First-principles data

NbRu3O8 (C2/m, #12) / BEEF-vdW / cell volume per atom: 11.2 A^3/atom
TiNbAlC (P-3m1), P-3m1 order with 0% unlike pairs / DFT-PBEsol / cell volume per atom: 14.0 A^3/atom
Fr3KBr4 (Cmmm, #65), +3% [010] uniaxial strain / PET-MAD-S 1.6 (machine-learned potential) / energy relative to the unstrained structure: 2.234 meV per atom / applied uniaxial stress (σ > 0 for tension): 0.475 GPa
LaZnGa2 (Cmcm) / MACE-MPA-0 (machine-learned potential) / lowest ω_opt(Γ) (< 0 if imaginary): 44.30 1/cm
ordered BaZr0.75Ti0.25O3 (P4/mmm, #123), 2 GPa / AM05 (remark: doubtful) / directional harmonic mean hole mass ⟨1/mh*⟩⁻¹: 1.433 mₑ
Zr2PbP (P63/mmc), -1% biaxial strain in the (10-10) plane / DFT-PBEsol / cell volume per atom: 21.1 A^3/atom
H6SeSBr2 (R3m, #160), biaxial ε∥ = +1%, (0001) plane / MACE-MPA-0+D3(BJ) (machine-learned potential) / energy relative to the unstrained structure: 0.218 meV per atom / ⟨σ∥⟩ (tension positive): 0.182 GPa
ordered Ba0.5Sr0.5O (P-6m2, #187), +2% [11-20] uniaxial strain / AM05 / energy relative to the unstrained structure: 2.171 meV per atom / applied uniaxial stress (σ > 0 for tension): 1.845 GPa
Zn2In3MnS8 (R-3m, #166) / DFT (LDA) / computed energy band gap: 0.00 eV
CdTiVO4 (Cm), on the lattice of MnTiVO4 / DFT (r2SCAN) / computed energy band gap: 0.00 eV
Mo2Ni (I4/mcm), +0.8% biaxial strain in the (001) plane / SOGGA / electronic density of states near the Fermi level (within about 0.2 eV): 1.047 states/eV per atom / energy relative to the unstrained structure: 2.193 meV per atom / ⟨σ∥⟩ (tension positive): 3.435 GPa
Ge6S3Se2Te (Cm, #8), biaxial ε∥ = +2.4%, (001) plane / DFT-PBEsol (remark: doubtful: the gap is so narrow that the bands may be inverted) / directional harmonic mean hole mass ⟨1/mh*⟩⁻¹: 0.188 mₑ
CrNi2 (Pnma, #62) / TM / computed energy band gap: 0.00 eV
Ba2HgP2 (Cmc21, #36) / WC / directional harmonic mean hole mass ⟨1/mh*⟩⁻¹: 0.239 mₑ
CdSnO2 (Pmm2, #25), 8 GPa / HSE06+D3 / computed energy band gap: 0.79 eV
Pd7Ni2Sn2Sb (P-3m1), at 12 GPa / DFT (r2SCAN) / a-axis length: 4.348 angstrom / c lattice constant: 10.69 angstrom / mass per unit volume: 11.59 g cm⁻³ / mean nearest-neighbor separation: 2.632 angstrom